Calculated properties

PBE run on Cs3KAg2Sb2 (Pm), +3% biaxial strain in the (001) plane finished: maximum first-shell Cs–neighbour separation r_max = 4.686 Å, relative change in the (001) interplanar spacing = -3.604 %
PBEsol run on Cs2HgCl4 (P2_1, monoclinic), (010) biaxial strain, ε = +1.6% finished: maximum first-shell Cs–neighbour separation r_max = 4.340 Å, relative change in the (010) interplanar spacing = -1.018 %
PBE run on Cs4HFBr2 (Cmmm, orthorhombic), (010) biaxial strain, ε = -1.2% finished: maximum first-shell Cs–neighbour separation r_max = 3.051 Å, relative change in the (010) interplanar spacing = 0.999 %
LDA run on Cs2ZnS2 (Ibam), +4.5% biaxial strain in the (001) plane finished: maximum first-shell Cs–neighbour separation r_max = 3.993 Å, relative change in the (001) interplanar spacing = -1.702 %